compound; system; functional; remark; reaction rate per bond at 25 °C in equilibrium with a gas reservoir at 1 bar (log10 of the value in s⁻¹)
ZrSiO₄ in non-crystalline form; reaction Zr-O + NH3 → Zr-NH2 + H-O of one molecule with one Zr-O bond, at one 2.19 Å bond picked as typical, with the attacked Zr bonded to 7 O, and the leaving O to 1 Si and 2 Zr at angles of 102° and 105° to the bond; transition-state theory on r2SCAN+rVV10; "not checked against measurements; a learned potential made the glass; other bonds change too; may be several orders of magnitude too high; the search is unsure in glasses with a metal; leaves out any barrier to the bond's final parting; includes a lasting rearrangement of the glass; no tunnelling or back reaction"; -26.2
CaMgSi₂O₆ in non-crystalline form; reaction Si-O + NH3 → Si-NH2 + H-O of one molecule with one Si-O bond, at one 1.65 Å bond picked for a low product, with the attacked Si bonded to 4 O, and the leaving O to 1 Si and 2 Mg at angles of 113° and 125° to the bond; transition-state theory on r2SCAN+rVV10; "not checked against measurements; a learned potential made the glass; other bonds change too; may be several orders of magnitude too high; the search is unsure in glasses with a metal; no tunnelling or back reaction"; -32.1